Calculated properties

Within r2SCAN, CaAl2C2 (space group P-3m1) is found to have a volume of 12.9 Å³/atom.
Within HSE06, Ge10Si7 (space group R-3m, rhombohedral) is found to have a magnetic moment of 0.00 μB per atom.
K24Mo11O45 (space group P1) was studied in HSE06, where its calculated Eg (direct) equals 1.66 eV.
Within r2SCAN, Ta3Ru8Al6Si (space group Cmmm) is found to have a volume of 14.2 Å³/atom.
Within HSEsol, BeAlGeN3 (space group P-421m) is found to have a magnetic moment of 0.00 μB per atom.
Within r2SCAN, the (101) surface of Ca2As2O7 (space group P41212) is found to have a surface energy of 0.73 J/m².
Within r2SCAN, γ-P3N5 (space group Imm2, orthorhombic) is found to have a formation energy of -0.33 eV/atom. In experiments on P3N5 (phase not stated), the formation enthalpy is -71.4 kcal/mol (298 K).
a (110)-oriented luzonite-type In0.75Ga0.25As surface (space group P-43m, cubic) was studied in r²SCAN+rVV10, where its electron affinity (semilocal DFT) equals 4.66 eV and its ionisation energy I at the semilocal level equals 5.09 eV.
Ba3Ag2Sc2O5Te2 (space group I4/mmm, tetragonal) was studied in r2SCAN, where its magnetic moment equals 0.00 μB per atom.
CuHg2Be2GaTe6 (space group P222_1, orthorhombic) was studied in HSE06 with spin-orbit coupling, where its difference between the direct and fundamental band gaps (HSE06+SOC) equals 0.06 eV and its HSE06 energy gap without minus with spin-orbit interaction equals 0.27 eV.
Ta3O7Br (space group Cmcm, orthorhombic) was studied in r2SCAN, where its formation energy equals -2.85 eV/atom.
Within r2SCAN, TaMoB3 (space group Cmcm, orthorhombic) is found to have a magnetic moment of 0.00 μB per atom.